Relaxed structures from a DFT study of a Si dangling bond (backed by three O) near the interface of SiO2 on Si(110)

They can include metastable forms and reference structures, such as a clean host or a free molecule. Learned potentials proposed many of the starting structures, and made any amorphous part.

A reaction's end (H8O74Si152), relaxed in r2SCAN:
234
Lattice="10.8886 0 0 0 11.5491 0 -0.1241 0.8352 31.0585" pbc="T T T"
Si 1.548 0.319 0.639
Si 1.518 4.062 0.565
Si 1.427 7.891 0.609
Si 7.953 2.146 0.699
Si 2.831 6.011 0.734
Si 7.967 6.1 0.657
Si 2.737 9.851 0.696
Si 2.943 2.201 0.799
Si 8.052 9.929 0.77
Si 6.625 0.214 0.863
Si 6.705 4.13 0.866
Si 6.665 8.031 0.851
Si 0.021 4.1 2.449
Si 0.026 0.279 2.496
Si 9.517 2.179 2.484
Si 9.528 6.038 2.457
Si 0.01 7.951 2.522
Si 9.542 9.892 2.584
Si 4.055 6.046 2.735
Si 3.986 9.877 2.699
Si 5.341 0.242 2.784
Si 4.077 2.214 2.814
Si 5.409 4.133 2.789
Si 5.377 7.995 2.781
Si 1.298 0.271 4.513
Si 8.18 2.185 4.475
Si 1.288 4.12 4.483
Si 8.195 6.04 4.462
Si 1.295 7.959 4.522
Si 8.191 9.889 4.538
Si 6.821 0.255 4.586
Si 2.637 2.2 4.624
Si 6.841 4.122 4.605
Si 2.649 6.039 4.588
Si 6.831 7.965 4.599
Si 2.636 9.888 4.588
Si 9.499 2.188 6.435
Si 10.848 4.119 6.431
Si 9.499 6.045 6.432
Si 5.425 0.265 6.484
Si 10.856 0.268 6.459
Si 4.06 2.194 6.497
Si 5.434 4.116 6.494
Si 4.061 6.037 6.477
Si 5.429 7.963 6.494
Si 10.856 7.963 6.466
Si 4.057 9.888 6.476
Si 9.507 9.89 6.481
Si 1.345 0.265 8.381
Si 6.773 0.265 8.407
Si 2.702 2.193 8.411
Si 8.134 2.19 8.364
Si 1.338 4.116 8.356
Si 6.777 4.116 8.416
Si 2.705 6.039 8.396
Si 8.132 6.044 8.361
Si 1.346 7.963 8.386
Si 6.771 7.966 8.424
Si 2.707 9.888 8.409
Si 8.133 9.89 8.394
Si 4.055 2.191 10.333
Si 9.504 2.187 10.281
Si -0.029 4.119 10.278
Si 5.417 4.116 10.335
Si 4.06 6.042 10.321
Si 9.501 6.045 10.277
Si -0.017 7.965 10.313
Si 4.055 9.888 10.346
Si 9.51 9.886 10.304
Si -0.022 11.812 10.306
Si 5.414 11.813 10.327
Si 5.419 7.968 10.354
Si 2.678 2.189 12.239
Si 8.142 2.184 12.204
Si 1.328 4.123 12.205
Si 6.788 4.116 12.245
Si 2.697 6.044 12.232
Si 8.144 6.047 12.203
Si 8.159 9.888 12.23
Si 1.328 11.807 12.244
Si 6.788 11.801 12.233
Si 1.334 7.968 12.255
Si 6.785 7.977 12.279
Si 2.696 9.891 12.277
Si 4.068 2.172 14.132
Si 9.516 2.181 14.108
Si -0.031 4.113 14.123
Si 4.087 6.059 14.132
Si 9.498 6.052 14.119
Si 5.417 11.81 14.146
Si 5.411 4.102 14.159
Si -0.02 7.967 14.191
Si 5.416 7.988 14.215
Si 4.035 9.896 14.229
Si 9.5 9.883 14.164
Si -0.022 11.807 14.178
Si 1.459 4.095 15.946
Si 8.199 2.186 16.037
Si 8.065 6.047 15.979
Si 2.718 6.053 16.021
Si 8.082 9.897 16.044
Si 2.77 2.154 16.076
Si 6.78 4.087 16.069
Si 1.32 11.838 16.128
Si 6.775 11.839 16.058
Si 1.308 7.957 16.153
Si 6.703 7.985 16.199
Si 2.671 9.89 16.189
Si 0.158 4.178 17.831
Si 9.499 5.936 17.788
Si 9.623 2.316 17.936
Si 9.424 9.941 17.944
Si 4.12 2.177 18.022
Si 5.455 4.108 18.031
Si 4.025 5.981 17.96
Si 10.693 7.947 17.999
Si 5.448 11.785 18.003
Si -0.053 11.809 18.07
Si 5.28 7.931 18.171
Si 3.979 9.966 18.187
O 8.589 2.771 19.142
O 8.581 5.528 19.103
H 3.21 2.178 19.208
O 0.982 4.324 19.268
O 3.06 5.964 19.294
O 8.509 10.026 19.316
O 6.438 11.699 19.315
O 6.372 4.14 19.413
O 0.842 11.596 19.441
O 6.069 7.634 19.608
O 3.114 10.28 19.575
Si 7.963 4.157 19.711
Si 1.885 5.315 20.181
Si 7.44 10.822 20.228
Si 0.267 7.894 20.293
Si 1.748 10.639 20.391
O 1.011 6.53 20.793
O 1.041 9.238 20.778
H 9.823 7.916 20.925
Si 6.096 8.179 21.126
O 6.654 9.694 21.08
O 8.151 11.86 21.233
O 8.341 4.174 21.256
O 2.509 4.46 21.387
O 4.612 8.24 21.793
O 1.915 11.408 21.801
O 6.965 7.212 22.116
O 3.149 2.043 22.292
O 4.975 3.958 22.273
Si 3.384 3.639 22.434
Si 7.785 0.831 22.728
O 6.717 2.043 22.666
Si 8.756 4.624 22.731
O 9.193 6.189 22.838
Si 2.145 0.964 22.961
O 9.986 3.725 23.246
Si 6.126 3.405 23.287
Si 8.082 7.282 23.309
O 9.192 1.214 23.402
Si 4.428 8.338 23.401
O 7.024 11.167 23.443
O 0.813 1.723 23.492
O 8.395 8.876 23.482
O 7.368 4.403 23.567
O 3.189 9.274 23.809
Si 10.258 2.285 23.946
O 2.931 3.991 23.959
O 4.092 6.849 23.966
O 5.788 8.952 24.052
Si 7.195 9.763 24.174
O 2.808 11.786 24.257
H 0.437 9.791 24.361
O 5.332 3.208 24.711
O 7.782 6.843 24.86
Si 2.567 10.307 24.893
O 0.988 10.017 25.113
Si 3.885 3.732 25.246
O 7.347 1.481 25.427
H 6.417 1.727 25.375
Si 3.542 6.617 25.478
O 10.125 2.53 25.557
O 1.945 6.891 25.579
O 7.518 10.045 25.724
O 10.242 7.154 25.932
O 3.966 5.15 26.01
O 9.044 4.88 26.134
Si 8.772 6.479 26.094
O 3.301 2.611 26.23
H 7.618 1.86 26.278
O 4.298 7.69 26.387
O 3.278 10.126 26.352
H 5.656 11.775 26.464
Si 9.533 3.464 26.739
Si 0.783 7.083 26.687
Si 6.602 10.743 26.871
Si 4.166 9.062 27.206
O 8.086 7.044 27.442
O 8.244 2.806 27.505
O 5.652 9.59 27.472
O 1.439 1.339 27.584
O 1.001 8.392 27.598
Si 2.715 2.311 27.695
O 0.897 5.865 27.732
O 10.587 3.625 27.948
O 7.549 11.21 28.091
O 2.274 3.703 28.407
O 9.677 9.543 28.437
O 9.935 12.142 28.381
O 3.819 1.539 28.596
Si 0.881 4.514 28.586
O 3.695 8.636 28.704
O 7.532 4.948 28.796
Si 7.426 6.546 28.823
Si 0.348 9.238 28.794
Si 8.941 10.941 28.824
Si 0.61 12.171 28.764
O 6.01 2.875 28.907
Si 7.547 3.357 28.867
O 5.874 6.994 28.932
O 1.143 10.649 28.913
Si 4.847 2.095 29.708
Si 4.723 7.849 29.695
O 8.296 7.055 30.107
O 0.766 1.377 30.189
O 8.377 2.878 30.179
O 0.623 4.827 30.151
O 0.459 8.533 30.25
O 8.78 10.934 30.43
O 5.535 0.912 30.567
O 3.803 6.833 30.553
O 5.474 8.923 30.644
H 3.568 10.709 30.623
O 4.016 3.057 30.708
H 5.639 4.98 30.782

A reaction's end (H8O74Si152), relaxed in r2SCAN:
234
Lattice="10.8886 0 0 0 11.5491 0 -0.1241 0.8352 31.0585" pbc="T T T"
Si 1.535 4.105 0.532
Si 1.51 0.317 0.614
Si 7.972 6.091 0.647
Si 7.941 2.162 0.652
Si 2.882 6.048 0.697
Si 1.459 7.9 0.679
Si 2.739 9.874 0.709
Si 6.644 0.207 0.832
Si 2.914 2.203 0.766
Si 8.088 9.923 0.814
Si 6.688 4.138 0.856
Si 6.697 8.04 0.87
Si 9.518 2.2 2.447
Si 0.041 4.117 2.433
Si 0.025 0.297 2.497
Si 9.532 6.042 2.453
Si 0.007 7.961 2.552
Si 9.553 9.909 2.631
Si 4.085 6.041 2.711
Si 4.003 9.886 2.699
Si 5.359 0.249 2.762
Si 4.062 2.206 2.787
Si 5.411 4.119 2.787
Si 5.392 7.996 2.785
Si 1.303 0.281 4.509
Si 8.194 2.194 4.457
Si 1.297 4.126 4.473
Si 8.198 6.042 4.458
Si 1.307 7.964 4.533
Si 6.826 0.27 4.578
Si 2.647 2.205 4.617
Si 6.846 4.119 4.601
Si 2.662 6.043 4.563
Si 6.838 7.97 4.605
Si 2.645 9.897 4.583
Si 8.19 9.9 4.563
Si 9.507 2.193 6.423
Si 10.857 4.123 6.424
Si 9.504 6.048 6.428
Si -0.026 0.273 6.456
Si 5.431 0.274 6.478
Si 4.064 2.201 6.494
Si 5.439 4.121 6.491
Si 4.064 6.04 6.464
Si -0.027 7.966 6.472
Si 5.431 7.967 6.494
Si 4.063 9.896 6.472
Si 9.514 9.895 6.495
Si 1.35 0.269 8.377
Si 6.777 0.27 8.403
Si 2.706 2.198 8.407
Si 8.139 2.195 8.353
Si 1.342 4.12 8.353
Si 6.781 4.12 8.412
Si 2.709 6.042 8.389
Si 8.136 6.048 8.358
Si 1.35 7.966 8.389
Si 6.774 7.969 8.423
Si 2.711 9.893 8.405
Si 8.136 9.893 8.403
Si 4.057 2.194 10.331
Si 9.506 2.191 10.273
Si -0.027 4.122 10.275
Si 5.419 4.119 10.331
Si 4.061 6.044 10.318
Si 9.504 6.049 10.277
Si -0.014 7.967 10.316
Si 4.059 9.891 10.342
Si 9.511 9.889 10.312
Si -0.021 11.815 10.299
Si 5.417 11.817 10.324
Si 5.421 7.97 10.352
Si 2.678 2.191 12.236
Si 8.142 2.188 12.196
Si 1.329 4.125 12.205
Si 6.788 4.12 12.242
Si 2.697 6.046 12.233
Si 8.146 6.048 12.204
Si 8.158 9.889 12.237
Si 1.329 11.808 12.235
Si 6.789 11.804 12.232
Si 1.335 7.97 12.258
Si 6.785 7.977 12.278
Si 2.697 9.892 12.271
Si 4.068 2.175 14.129
Si 9.519 2.183 14.096
Si -0.029 4.116 14.125
Si 4.08 6.06 14.141
Si 9.498 6.053 14.124
Si 5.416 11.812 14.145
Si 5.41 4.105 14.156
Si -0.021 7.968 14.194
Si 5.413 7.985 14.211
Si 4.035 9.895 14.223
Si 9.495 9.882 14.176
Si -0.025 11.806 14.164
Si 8.202 2.187 16.022
Si 1.456 4.098 15.954
Si 8.066 6.045 15.987
Si 2.715 6.056 16.04
Si 2.769 2.157 16.07
Si 6.781 4.084 16.062
Si 8.068 9.892 16.057
Si 1.323 11.841 16.102
Si 6.775 11.842 16.057
Si 1.301 7.959 16.16
Si 6.693 7.977 16.198
Si 2.669 9.892 16.18
Si 0.161 4.179 17.846
Si 9.495 5.93 17.803
Si 9.624 2.316 17.919
Si 4.114 2.174 18.017
Si 5.454 4.099 18.02
Si 4.024 5.967 17.985
Si 10.68 7.95 18.007
Si 9.413 9.95 17.954
Si -0.058 11.809 18.027
Si 5.453 11.79 18.004
Si 5.27 7.93 18.17
Si 3.983 9.969 18.172
O 8.578 2.75 19.122
O 8.58 5.508 19.119
H 3.207 2.181 19.206
O 0.978 4.317 19.287
O 3.095 5.897 19.342
O 6.44 11.715 19.321
O 6.364 4.124 19.406
O 8.544 10.09 19.356
O 0.839 11.584 19.392
O 6.081 7.671 19.601
O 3.115 10.278 19.557
Si 7.954 4.13 19.706
Si 1.886 5.29 20.218
Si 0.277 7.895 20.293
Si 7.443 10.859 20.252
Si 1.743 10.645 20.355
O 1.03 6.536 20.792
O 1.046 9.246 20.773
H 9.837 7.917 20.933
Si 6.1 8.203 21.124
O 6.663 9.719 21.094
O 8.319 4.114 21.255
O 8.107 11.911 21.284
O 2.451 4.433 21.454
O 1.897 11.456 21.735
O 4.617 8.254 21.79
O 6.964 7.222 22.099
O 4.921 3.951 22.334
O 3.103 2.044 22.441
Si 3.333 3.647 22.531
Si 8.712 4.627 22.713
Si 7.709 0.846 22.781
O 6.61 2.02 22.772
O 9.175 6.184 22.777
Si 2.01 0.966 22.949
O 9.944 3.777 23.284
Si 8.091 7.279 23.282
O 0.664 1.763 23.354
Si 6.068 3.418 23.363
Si 4.45 8.361 23.401
O 8.435 8.864 23.456
O 7.074 11.144 23.531
O 9.026 1.309 23.566
O 7.336 4.409 23.557
O 3.218 9.321 23.771
Si 10.189 2.336 23.967
O 4.13 6.882 24
O 5.831 8.937 24.036
O 2.925 4.059 24.053
H 0.284 9.484 24.075
Si 7.244 9.717 24.206
H 4.767 11.919 24.246
O 2.41 11.715 24.29
O 5.345 3.305 24.815
O 7.816 6.842 24.838
Si 2.318 10.186 24.808
H 4.991 0.707 24.864
O 0.783 9.676 24.871
Si 3.894 3.807 25.339
Si 3.613 6.7 25.53
O 10.128 2.545 25.585
O 2.012 6.942 25.605
O 7.603 9.913 25.765
O 10.279 7.14 25.918
O 9.039 4.883 26.141
O 4.008 5.236 26.097
Si 8.801 6.486 26.079
O 6.72 0.824 26.302
O 3.258 2.681 26.294
O 2.87 10.038 26.323
O 4.363 7.846 26.376
H 7.252 1.524 26.711
Si 0.814 7.047 26.68
Si 9.484 3.46 26.753
Si 6.802 10.86 26.823
O 5.331 10.261 26.976
Si 4.082 9.278 27.079
O 8.148 2.802 27.441
O 8.123 7.059 27.428
O 1.375 1.302 27.584
O 0.896 5.753 27.635
Si 2.656 2.275 27.724
O 1.058 8.284 27.679
O 10.484 3.599 28.015
O 7.501 10.781 28.279
O 9.871 11.991 28.357
O 2.188 3.624 28.498
O 9.727 9.383 28.515
O 3.757 1.487 28.617
Si 0.819 4.481 28.597
O 3.863 8.898 28.642
O 7.413 4.968 28.725
Si 7.469 3.377 28.814
Si 7.425 6.571 28.791
Si 0.407 9.156 28.85
Si 0.551 12.105 28.754
O 5.949 2.857 28.873
O 5.909 7.137 28.877
O 1.139 10.603 28.924
Si 8.963 10.753 28.908
Si 4.763 7.994 29.644
Si 4.816 2.056 29.694
O 8.327 2.922 30.117
O 0.586 4.895 30.145
O 8.302 7.007 30.096
O 0.674 1.319 30.181
O 0.528 8.485 30.314
O 3.771 6.992 30.445
O 5.546 0.89 30.544
O 8.896 10.85 30.516
H 3.558 10.711 30.627
O 4.016 3.029 30.708
O 5.52 8.995 30.66
H 5.606 5.024 30.781

A reaction's end (H8O74Si152), relaxed in r2SCAN:
234
Lattice="10.8886 0 0 0 11.5491 0 -0.1241 0.8352 31.0585" pbc="T T T"
Si 1.517 4.147 0.53
Si 1.495 0.345 0.627
Si 2.882 6.094 0.648
Si 7.983 6.132 0.641
Si 7.943 2.189 0.657
Si 1.439 7.931 0.679
Si 2.727 9.901 0.708
Si 6.636 0.244 0.846
Si 2.88 2.243 0.787
Si 6.696 4.175 0.846
Si 8.074 9.956 0.806
Si 6.695 8.07 0.875
Si 0.036 4.156 2.44
Si 0.015 0.324 2.507
Si 9.517 2.233 2.452
Si 9.525 6.075 2.461
Si -0.001 7.992 2.558
Si 9.542 9.94 2.625
Si 4.077 6.066 2.679
Si 3.996 9.91 2.696
Si 5.347 0.276 2.769
Si 4.059 2.239 2.79
Si 5.414 4.15 2.777
Si 5.384 8.019 2.783
Si 1.301 0.306 4.513
Si 8.187 2.221 4.459
Si 1.294 4.153 4.477
Si 2.662 6.068 4.545
Si 8.19 6.068 4.464
Si 1.303 7.988 4.535
Si 6.819 0.296 4.581
Si 2.643 2.232 4.621
Si 6.838 4.146 4.601
Si 6.829 7.994 4.606
Si 2.64 9.921 4.584
Si 8.181 9.924 4.56
Si 9.502 2.215 6.424
Si 10.852 4.145 6.427
Si 9.498 6.069 6.433
Si 5.426 0.295 6.484
Si 10.857 0.294 6.458
Si 4.059 2.223 6.498
Si 5.434 4.143 6.491
Si 4.059 6.062 6.454
Si 5.426 7.988 6.496
Si 10.858 7.987 6.474
Si 4.058 9.917 6.475
Si 9.508 9.916 6.492
Si 1.344 0.286 8.381
Si 6.774 0.287 8.408
Si 2.701 2.215 8.411
Si 8.135 2.212 8.356
Si 1.336 4.137 8.357
Si 6.777 4.137 8.413
Si 2.704 6.059 8.381
Si 8.133 6.065 8.365
Si 1.345 7.983 8.392
Si 6.771 7.986 8.424
Si 2.706 9.91 8.408
Si 8.133 9.91 8.403
Si -0.024 0.279 10.304
Si 5.413 0.28 10.329
Si 4.053 2.207 10.334
Si 9.502 2.204 10.276
Si -0.03 4.135 10.281
Si 5.415 4.132 10.332
Si 4.057 6.057 10.312
Si 9.5 6.061 10.285
Si -0.018 7.98 10.32
Si 4.055 9.903 10.345
Si 9.507 9.902 10.315
Si 5.418 7.982 10.351
Si 2.676 2.2 12.241
Si 8.137 2.196 12.199
Si 1.326 4.133 12.21
Si 6.784 4.128 12.244
Si 2.693 6.055 12.227
Si 8.143 6.056 12.214
Si 8.154 9.898 12.241
Si 1.327 11.817 12.24
Si 6.784 11.812 12.24
Si 1.331 7.978 12.263
Si 6.782 7.985 12.277
Si 2.695 9.901 12.275
Si 4.064 2.178 14.136
Si 9.515 2.187 14.099
Si -0.032 4.118 14.132
Si 4.077 6.064 14.132
Si 9.495 6.055 14.137
Si 5.406 4.109 14.157
Si -0.027 7.972 14.2
Si 5.412 7.99 14.207
Si 4.032 9.899 14.229
Si 9.494 9.888 14.178
Si -0.027 11.811 14.169
Si 5.414 11.817 14.157
Si 8.204 2.191 16.029
Si 1.449 4.094 15.965
Si 8.068 6.041 16.006
Si 2.704 6.055 16.023
Si 2.764 2.153 16.078
Si 6.776 4.085 16.065
Si 8.074 9.898 16.064
Si 1.317 11.836 16.112
Si 6.777 11.846 16.072
Si 1.29 7.957 16.168
Si 6.703 7.981 16.185
Si 2.665 9.887 16.184
Si 9.491 5.917 17.835
Si 9.627 2.309 17.93
Si 0.168 4.175 17.871
Si 4.111 2.166 18.025
Si 5.44 4.098 18.019
Si 4.019 5.977 17.955
Si 10.669 7.943 18.021
Si 9.406 9.944 17.974
Si -0.057 11.801 18.046
Si 5.452 11.782 18.02
Si 5.283 7.922 18.142
Si 3.986 9.958 18.171
O 8.562 2.729 19.122
H 3.203 2.177 19.212
O 8.594 5.48 19.161
O 1 4.316 19.305
O 3.066 5.962 19.296
O 6.354 4.122 19.401
O 8.526 10.075 19.369
O 0.855 11.589 19.403
O 6.418 11.684 19.351
O 6.113 7.625 19.553
O 3.122 10.263 19.557
Si 7.939 4.104 19.721
Si 1.903 5.324 20.207
Si 0.269 7.901 20.307
Si 7.41 10.808 20.278
Si 1.757 10.64 20.363
O 1.023 6.542 20.803
O 1.047 9.248 20.767
H 9.832 7.921 20.952
Si 6.114 8.112 21.092
O 6.633 9.646 21.093
O 8.265 4.041 21.278
O 8.051 11.833 21.347
O 2.546 4.515 21.435
O 4.622 8.111 21.741
O 1.94 11.444 21.741
O 7.001 7.116 22.033
O 3.077 2.091 22.341
O 4.98 3.919 22.369
Si 3.374 3.669 22.504
Si 8.742 4.523 22.725
O 9.206 6.08 22.769
Si 7.696 0.746 22.858
Si 2.097 0.957 22.946
O 6.589 1.92 22.893
O 9.99 3.652 23.234
Si 8.119 7.197 23.226
Si 4.451 8.267 23.348
Si 6.094 3.358 23.417
O 8.443 8.785 23.374
O 0.731 1.641 23.485
O 9.05 1.215 23.576
O 7.398 4.297 23.624
O 7.049 11.063 23.643
O 3.239 9.252 23.715
Si 10.217 2.235 23.988
O 2.937 4.042 24.03
O 4.087 6.813 23.985
O 5.849 8.809 23.955
Si 7.262 9.575 24.21
O 2.76 11.761 24.224
H 0.423 9.214 24.561
O 0.847 10.073 24.61
Si 2.451 10.247 24.725
O 7.843 6.795 24.797
O 5.339 3.288 24.864
Si 3.872 3.807 25.335
Si 3.61 6.698 25.533
O 10.099 2.516 25.593
O 2.012 6.985 25.643
O 7.617 9.657 25.765
O 10.297 7.18 25.897
O 9.092 4.893 26.13
O 3.964 5.226 26.11
Si 8.821 6.492 26.055
H 7.889 11.922 26.06
O 2.953 10.014 26.25
O 3.223 2.688 26.294
O 4.423 7.819 26.344
O 5.925 1.032 26.721
Si 9.453 3.446 26.746
Si 0.807 7.055 26.713
Si 6.969 10.933 26.667
H 6.453 1.842 26.779
O 5.451 10.273 26.751
Si 4.221 9.303 26.975
H 5.095 1.119 27.219
O 8.083 2.845 27.424
O 8.153 7.054 27.411
O 1.375 1.307 27.61
Si 2.622 2.311 27.733
O 0.847 5.755 27.651
O 1.032 8.304 27.7
O 10.451 3.578 28.021
O 7.46 10.811 28.236
O 9.851 12.026 28.364
O 2.154 3.648 28.51
O 9.698 9.421 28.502
O 3.802 1.555 28.578
Si 0.766 4.48 28.612
O 3.997 8.997 28.558
Si 7.483 3.417 28.831
O 7.466 5.008 28.776
Si 7.463 6.612 28.792
Si 0.523 12.123 28.772
O 5.938 2.948 28.91
O 5.943 7.162 28.884
Si 0.367 9.185 28.861
O 1.115 10.623 28.94
Si 8.913 10.79 28.88
Si 4.795 8.056 29.604
Si 4.808 2.134 29.723
O 8.332 2.919 30.123
O 8.332 7.069 30.097
O 0.662 1.347 30.192
O 0.539 4.897 30.158
O 0.481 8.517 30.328
O 3.739 7.083 30.373
O 8.852 10.88 30.493
O 5.525 0.957 30.558
H 3.54 10.739 30.62
O 3.96 3.085 30.701
O 5.526 9.029 30.663
H 5.599 5.064 30.783

A reaction's end (H8O74Si152), relaxed in r2SCAN:
234
Lattice="10.8886 0 0 0 11.5491 0 -0.1241 0.8352 31.0585" pbc="T T T"
Si 1.519 4.15 0.533
Si 1.495 0.355 0.62
Si 7.937 2.192 0.637
Si 2.882 6.102 0.637
Si 7.985 6.13 0.64
Si 1.441 7.94 0.669
Si 2.728 9.91 0.701
Si 6.631 0.251 0.839
Si 2.887 2.249 0.789
Si 6.693 4.178 0.84
Si 8.069 9.962 0.809
Si 6.701 8.07 0.881
Si 9.515 2.238 2.437
Si 0.039 4.158 2.442
Si 0.018 0.331 2.503
Si 9.528 6.077 2.459
Si 0 7.996 2.55
Si 9.545 9.945 2.62
Si 4.076 6.067 2.671
Si 3.994 9.913 2.692
Si 5.344 0.279 2.764
Si 4.054 2.241 2.797
Si 5.413 4.151 2.773
Si 5.382 8.02 2.783
Si 8.188 2.223 4.449
Si 1.3 0.308 4.512
Si 1.293 4.154 4.48
Si 2.661 6.069 4.54
Si 8.19 6.069 4.461
Si 1.303 7.99 4.529
Si 6.819 0.297 4.575
Si 2.642 2.233 4.627
Si 6.838 4.147 4.596
Si 6.829 7.996 4.604
Si 2.64 9.922 4.581
Si 8.182 9.925 4.555
Si 9.5 2.215 6.419
Si 10.851 4.145 6.428
Si 9.498 6.069 6.432
Si 5.427 0.295 6.481
Si 10.857 0.294 6.457
Si 4.061 2.222 6.5
Si 5.435 4.143 6.488
Si 4.059 6.062 6.45
Si 5.427 7.988 6.494
Si 10.858 7.986 6.47
Si 4.058 9.917 6.472
Si 9.508 9.915 6.489
Si 1.344 0.285 8.38
Si 6.774 0.285 8.406
Si 2.701 2.213 8.412
Si 8.136 2.211 8.353
Si 1.336 4.136 8.357
Si 6.777 4.136 8.411
Si 2.705 6.058 8.379
Si 8.133 6.064 8.364
Si 1.345 7.982 8.389
Si 6.771 7.985 8.424
Si 2.707 9.909 8.406
Si 8.133 9.908 8.402
Si -0.024 0.276 10.303
Si 5.414 0.278 10.329
Si 4.054 2.204 10.335
Si 9.502 2.201 10.275
Si -0.03 4.132 10.282
Si 5.416 4.13 10.331
Si 4.057 6.054 10.311
Si 9.501 6.059 10.286
Si -0.017 7.978 10.319
Si 4.055 9.901 10.344
Si 9.508 9.899 10.313
Si 5.418 7.98 10.351
Si 2.677 2.196 12.242
Si 8.138 2.193 12.199
Si 1.327 4.13 12.213
Si 6.784 4.125 12.243
Si 2.694 6.051 12.228
Si 8.144 6.053 12.216
Si 8.155 9.894 12.24
Si 1.327 11.814 12.24
Si 6.784 11.809 12.24
Si 1.332 7.975 12.262
Si 6.782 7.982 12.277
Si 2.696 9.898 12.276
Si 4.065 2.174 14.137
Si 9.516 2.184 14.101
Si -0.031 4.115 14.136
Si 4.077 6.06 14.134
Si 9.496 6.051 14.139
Si 5.407 4.105 14.157
Si -0.026 7.969 14.2
Si 5.413 7.985 14.209
Si 4.034 9.895 14.23
Si 9.494 9.884 14.178
Si -0.026 11.807 14.169
Si 5.416 11.814 14.159
Si 8.207 2.187 16.033
Si 1.449 4.09 15.972
Si 8.072 6.036 16.012
Si 2.704 6.051 16.027
Si 2.764 2.149 16.079
Si 6.779 4.08 16.064
Si 8.076 9.894 16.064
Si 1.317 11.832 16.113
Si 6.779 11.842 16.073
Si 1.291 7.954 16.168
Si 6.705 7.976 16.187
Si 2.665 9.883 16.185
Si 9.493 5.91 17.843
Si 9.629 2.306 17.937
Si 0.174 4.17 17.883
Si 4.112 2.161 18.024
Si 5.441 4.093 18.014
Si 4.02 5.971 17.958
Si 10.672 7.939 18.023
Si 9.408 9.939 17.975
Si -0.055 11.797 18.049
Si 5.453 11.777 18.02
Si 5.283 7.917 18.142
Si 3.987 9.954 18.172
O 8.566 2.725 19.132
H 3.206 2.175 19.213
O 8.597 5.475 19.171
O 1.008 4.309 19.319
O 3.079 5.946 19.309
O 6.352 4.117 19.398
O 8.526 10.068 19.369
O 0.857 11.585 19.407
O 6.418 11.679 19.354
O 6.112 7.619 19.554
O 3.124 10.257 19.56
Si 7.936 4.099 19.725
Si 1.91 5.319 20.22
Si 0.273 7.897 20.308
Si 7.411 10.801 20.277
Si 1.758 10.635 20.365
O 1.03 6.541 20.806
O 1.048 9.244 20.771
H 9.835 7.914 20.952
Si 6.118 8.105 21.092
O 6.634 9.641 21.095
O 8.24 4.037 21.287
O 8.055 11.826 21.347
O 2.548 4.522 21.462
O 1.943 11.437 21.745
O 4.631 8.1 21.752
O 7.011 7.108 22.028
O 3.074 2.088 22.34
O 4.98 3.914 22.398
Si 3.373 3.663 22.523
Si 8.739 4.51 22.729
O 9.209 6.065 22.773
Si 7.702 0.732 22.859
Si 2.098 0.952 22.947
O 6.593 1.906 22.904
O 9.988 3.631 23.22
Si 8.127 7.191 23.221
Si 6.102 3.344 23.429
Si 4.464 8.254 23.358
O 8.457 8.778 23.361
O 0.734 1.631 23.497
O 9.054 1.196 23.585
O 7.402 4.284 23.643
O 7.046 11.049 23.637
O 3.257 9.247 23.724
Si 10.217 2.225 23.995
O 4.088 6.802 23.994
O 5.866 8.789 23.965
O 2.945 4.011 24.059
Si 7.278 9.563 24.205
O 2.776 11.759 24.222
H 0.419 9.224 24.567
O 0.857 10.077 24.594
Si 2.459 10.245 24.722
O 7.844 6.798 24.793
O 5.349 3.244 24.886
Si 3.884 3.787 25.362
Si 3.609 6.684 25.542
O 10.094 2.522 25.594
O 2.01 6.956 25.656
O 7.658 9.66 25.756
O 10.296 7.2 25.886
H 7.806 11.958 26.032
O 9.104 4.903 26.118
O 3.981 5.213 26.118
Si 8.825 6.499 26.052
O 2.955 10.023 26.25
O 3.269 2.657 26.335
H 6.197 1.872 26.419
O 4.412 7.813 26.351
H 4.896 1.027 26.612
Si 9.443 3.454 26.746
Si 0.797 7.072 26.716
O 5.454 10.269 26.679
Si 6.972 10.914 26.652
O 5.835 1.073 26.825
Si 4.224 9.305 26.966
O 8.071 2.855 27.403
O 8.156 7.06 27.408
O 1.337 1.348 27.604
O 0.798 5.799 27.687
O 1.039 8.341 27.674
Si 2.604 2.325 27.769
O 10.44 3.591 28.021
O 7.453 10.804 28.215
O 9.83 12.037 28.363
O 2.143 3.697 28.487
O 9.698 9.431 28.494
Si 0.742 4.502 28.62
O 4.027 9.026 28.553
O 3.704 1.552 28.672
Si 7.446 3.412 28.803
O 7.459 5.007 28.758
Si 7.463 6.608 28.788
Si 0.371 9.207 28.847
Si 0.502 12.147 28.769
O 5.895 2.985 28.907
O 5.947 7.171 28.876
O 1.107 10.65 28.926
Si 8.902 10.793 28.875
Si 4.804 8.067 29.602
Si 4.795 2.134 29.72
O 8.298 2.91 30.097
O 8.331 7.064 30.094
O 0.642 1.362 30.194
O 0.523 4.893 30.172
O 0.494 8.531 30.309
O 3.735 7.102 30.359
O 5.537 0.961 30.545
O 8.832 10.878 30.485
H 3.545 10.743 30.617
O 3.991 3.097 30.736
O 5.535 9.033 30.666
H 5.598 5.084 30.777
